## gaseous MoO2(acac), name: (acetylacetonato)dioxomolybdenum
ωB97X-D3(BJ) results
shortest center-to-ligand Mo-O distance: 1.689 angstrom
maximum centre-to-ligand Mo–O distance: 2.045 angstrom
smallest O–Mo–O bond angle: 85 deg
largest O–Mo–O bond angle: 118 deg

## gaseous MoO2HCl⁺, doublet, rearranged, cation of: chlorohydridodioxomolybdenum
ωB97X-D3(BJ) results
shortest Mo–O distance: 1.623 angstrom
molybdenum–hydrogen distance: 2.654 angstrom
molybdenum–chlorine distance: 2.176 angstrom

## gaseous MoO2(acac)2⁺, doublet, cation of: bis(acetylacetonato)dioxomolybdenum
ωB97X-D3(BJ) results
shortest center-to-ligand Mo-O distance: 1.655 angstrom
maximum centre-to-ligand Mo–O distance: 2.360 angstrom
smallest O–Mo–O bond angle: 74 deg
largest O–Mo–O bond angle: 167 deg

## gaseous Mo(OH)4, name: tetrahydroxomolybdenum
ωB97X-D3(BJ) results
shortest center-to-ligand Mo-O distance: 1.885 angstrom
maximum centre-to-ligand Mo–O distance: 1.936 angstrom
smallest O–Mo–O bond angle: 93 deg
largest O–Mo–O bond angle: 119 deg

## gaseous MoO2Cl2(OH2), name: aquadichlorodioxomolybdenum
ωB97X-D3(BJ) results
shortest center-to-ligand Mo-O distance: 1.653 angstrom
maximum centre-to-ligand Mo–O distance: 2.426 angstrom
distance from the molybdenum centre to a ligand chlorine atom: 2.295 angstrom
chlorine–molybdenum–chlorine angle: 128 deg
smallest angle between Mo–Cl and Mo–O bonds at the same Mo atom: 76 deg
∠(Cl–Mo–O)_max: 111 deg